First-principles data

LiHf2Cl6 (P-31m) by PBEsol => formation energy per atom -1.60 eV per atom
r-boron nitride (R3m), shear strain of +3% between the [1-100] and [11-20] directions by rVV10 (remark: doubtful) => harmonic mean of the directional hole effective masses 0.942 mₑ
CrGe2 (P6_222), in the unit cell of CrSi2 by HSE06 => calculated smallest valence-to-conduction band gap at the same k-point 1.477 eV
NaCuS (Cmcm) by HSE06 => calculated electronic band gap 1.52 eV
Na2Bi2O2SSe (Cm) by PBEsol (remark: doubtful: it relaxed to a cell whose proportions differ from the given one's by over 8%) => formation energy per atom -0.96 eV per atom
TaMnIrNi (Pmmm), on the lattice of VMnIrNi by PBEsol => avg. NN distance r_NN 2.558 angstrom, Ta-site bond length averaged over the 12 nearest neighbours 2.571 angstrom
TiTa2VS8 (P2/m) by r²SCAN+D3(BJ) => calculated density 5.202 g/cm³, avg. NN distance r_NN 2.424 angstrom, unit-cell parameter a 5.860 angstrom, length of lattice vector b 3.371 angstrom, unit-cell edge length c 11.59 angstrom, β angle of the conventional unit cell 90.09 °
C7H3F2N (P2_1/m), 1.5 GPa by r²SCAN+D3(BJ)-ATM => effective mass of electrons 2.16 mₑ